{"compound": "sodium calcium titanium phosphide (Na4Ca2TiP4)", "space_group": "Cc, no. 9", "method": "r2SCAN", "NN Ti–P separation [angstrom]": 2.35, "NN Na–P separation [angstrom]": 2.80, "NN Ca–P separation [angstrom]": 2.91}
{"compound": "barium hafnium ruthenium oxide (Ba3HfRu2O9)", "space_group": "P63/mmc, no. 194", "method": "r2SCAN", "density [g/cm3]": 7.50}